First-principles data

Crystal  System  Theory  Remark  Infrared intensity (per cell, field normal to the surface) [km/mol]
(101)-oriented alpha-cristobalite SiO2 with 4.9 Q3 Si-OH surface sites per nm²  band of the scissor of CH2 bonded to C and N (mixed with the antisymmetric deformation of CH3 bonded to C; one mode per cell) at the reacting site before the step O-Hf(NEtMe)(OH)2* + H2O → O-Hf(OH)3* + HNEtMe (earlier: Hf(NEtMe)4 binds at O-H and loses NEtMe as HNEtMe, then H2O replaces the grafted group's NEtMe with OH, releasing HNEtMe (twice)), supercell cross-section 1.6 nm²  r²SCAN+rVV10  not checked against measurements  0.7